Computed values

r²SCAN run on Pd4TiZrHfAs4 (Pm), Sc_Zr center, 1 out of 4 finished: lattice parameter a = 6.497 Å, unit-cell parameter b = 3.872 Å, c = 7.666 Å, average distance from the dopant site to its 15 nearest neighbors = 3.063 Å, ΔV_atom/V_atom = -0.138 %
r²SCAN run on Ni2Co3Rh(11-20) (P3m1), t_film = 5.1 Å finished: density of states N(E) averaged over approximately EF ± 0.2 eV = 0.966 states/eV per atom, spin polarisation in the vicinity of the Fermi level = -63.72 %, largest on-site spin moment = 2.165 μ_B
GGA-PBEsol run on Cu4NiCo (P3m1) (remark: without LO-TO splitting) finished: highest Γ-point phonon frequency = 293 cm-1
HSE06 run on MoTaS2Te2, Nb_Ta center in a sheet, 1 out of 6 (remark: doubtful: the cells may differ in a second way, such as a distortion that only some of them made, so their differences needn't come from the stated change) finished: density of states N(E) averaged over approximately EF ± 0.4 eV = 0.348 states/eV per atom
r²SCAN run on AuPt2Hf(110) (P4/mmm), t_film = 7.3 Å finished: WF = 4.80 eV
v2-sregTM run on Sn4Pd (P4/nbm) finished: calculated electronic band gap = 0.00 eV
BLYP run on Lu5Ir2 (C2/c), (110) surface, 11.6 Å film finished: density of states N(E) averaged over approximately EF ± 0.2 eV = 0.871 states/eV per atom
LDA run on CuSe2Cl (P2_1/c), two-dimensional structure, number of layers: 1 finished: hole eff. mass (directional harmonic avg.) = 0.875 m0
vdW-DF-C09 run on WYO4 (Cmmm), neutral W_Y center, 24-atom cell, chemical potentials of the pure elements (remark: doubtful: it includes the strain energy of another functional's geometry) finished: energy of formation = 5.67 eV
BEEF-vdW run on Zr3MgN4 (I4/mmm) finished: density of states N(E) averaged over approximately EF ± 0.4 eV = 0.223 states/eV per atom
MS-PBEl run on Al5Cu3(100) (C2/m), t_film = 13.9 Å finished: WF = 4.40 eV
HSE06 run on Hf2Ge (I4/mcm), Au_Ge center, 1 out of 8 (remark: doubtful: it includes the strain energy of another functional's geometry) finished: energy of substitution = 1.84 eV